DFT results

HgCdS2 (P63mc), (10-10) surface, 10.8 Å film by HSE06@PBE → calculated minimum direct band gap 1.494 eV
ordered W0.6Mo0.4, thin film exposing the (100) face, ~13 Å thick ({211} of the parent cubic lattice), outermost W replaced by Ru by PBE → work function Φ 4.58 eV
bcc Fe (Im-3m), (001) surface, 9.9 Å film by LDA → work function Φ 4.32 eV; vs expt.: work function = 4.68 eV (bcc, single crystal, (001) face)
FeCuIr4Se8 (F-43m), point defect Va_Se (q = 0) (next to 1 Fe and 3 Ir), 28-atom host supercell by PBE (remark: not the ground state) → average outward breathing displacement of the defect's nearest neighbours 0.052 Å, largest host-atom relaxation distance 0.207 Å
ordered Ba0.5Sr0.5Hf3O6 (R3m) by PBEsol (remark: doubtful: it includes the strain energy of another functional's geometry) → formation energy -2.94 eV/atom
AlBN2, thin film exposing the (11-20) face, thickness ≈ 7 Å, Sb substituted for the outermost N by PBE → calculated bandgap 1.06 eV
MnBi2Se2Te2 (R3m), sheet, 2 layers by vdW-DF → largest local spin magnetic moment μ_spin 4.485 μ_B
WMo2Si6 (C222), (001) facet, 6.6 Å thick film by PET-OMat-S (machine-learned potential) → surface energy per unit area 1.75 J/m²
SnSiO4 (P21/c), (010) surface, 6.8 Å film by HSE06@PBE → electron affinity χ 5.50 eV
fcc platinum by PW91 (remark: doubtful) → near-Fermi-level density of states (DOS, window half-width ≈ 0.4 eV) 1.575 states/eV per atom
zinc-blende AlP (F-43m), (110) surface, 5.8 Å film by PBE → calculated bandgap 0.39 eV; vs expt.: bulk AlP (F-43m): band gap = 2.45 eV (300 K, indirect)
MgZnO2 (R-3m), (11-20) surface, 4.5 Å film by PBE (remark: doubtful: it includes the strain energy of another functional's geometry) → surface energy per unit area 2.07 J/m²
YGa2 (P6/mmm), Cd substituting for Ga, 1 in 16 by PBEsol → unit cell dimension a 4.343 Å, unit cell dimension c 3.669 Å, avg. dopant–NN distance (3 neighbors) 2.552 Å, ΔV_atom/V_atom -1.894 %
PtPdSi2 (Pmn2_1) by PBEsol → formation energy -0.69 eV/atom
alpha-SnO (P4/nmm), sheet, 4 layers by PBE+D3(BJ) → ionization energy 4.20 eV; vs expt.: SnO (P4/nmm): ionisation energy = 4.65 eV (film, p-type, measured in air, photoelectron spectroscopy in air)
ordered SnS0.75Se0.75Te0.5 (Pm) by PBEsol → density 5.602 g/cm3, average nearest-neighbor distance 2.673 Å, unit cell dimension a 6.267 Å, length of lattice vector b 3.792 Å, unit cell dimension c 13.26 Å, angle between the a and c axes of the conventional cell 91.00 degrees